Calculated properties

compound; symmetry; case; theory; remark; result
intermetallic TaW5Ti2; #139; -; PET-OMat-S (machine-learned potential); -; average volume per atom 16 Å^3/atom
C15 Cr2Nb; #227; -1.2% strain applied along the [110] axis; PET-OMat-S (machine-learned potential); without LO-TO splitting; highest-frequency Γ mode without LO–TO splitting 393 1/cm
In4NAs3; #25; -; SevenNet-l3i5 (machine-learned potential); -; average volume per atom 25 Å^3/atom
barium calcium tin telluride Ba2CaSnTe4; #10; -; PBEsol; -; "lowest ω_opt(Γ) (< 0 if imaginary) 39.29 1/cm; ε_∞ (isotropic average) 8.787; Tr(κ_L)/3 at 300 K 2.296 W/m-K; directionally averaged lattice thermal conductivity at 300 K without isotope scattering 2.316 W/m-K; zero-frequency electronic refractive index (directional average) 2.964"
intermetallic NbV2Al; #139; -; TM; -; average volume per atom 15 Å^3/atom
AlNbMo4; P-3m1; -; PET-OMat-S (machine-learned potential); -; average volume per atom 16 Å^3/atom
In; #63; -; HSE06; doubtful: it includes the strain energy of another functional's geometry; energy difference ΔE with respect to the I4/mmm phase 5.38 meV/atom
intermetallic ZrPtAl; #189; -; r2SCAN; doubtful: it relaxed to a cell whose proportions differ from the given one's by over 8%; lowest ω_opt(Γ) (< 0 if imaginary) 89.48 1/cm